First-principles data

[r2SCAN+rVV10] amorphous SiO2, one HCl molecule, at one cell's bottleneck, in a ring of 9 Si and 9 O atoms, centred 2.51 Å from the nearest atom of the undisturbed glass, closest contact H to O 1.70 Å (remark: a learned potential made the glass): length of the hop over the barrier = 3.7 Å, largest net move of an atom of the glass in the hop over the barrier = 0.2 Å, barrier of that single hop from its shallower side (at coarser settings) = 0.13 eV, barrier of that single hop from its deeper side (at coarser settings) = 0.44 eV